Ru [P63/mmc], F-H pair (F off-centre on a vacant Ru site and interstitial H), 96-site supercell, 2.05 Å apart, sharing no host neighbours, F beside 3 Ru, H beside 3 Ru by r2SCAN meta-GGA → shortest hydrogen-ruthenium distance 1.81 Å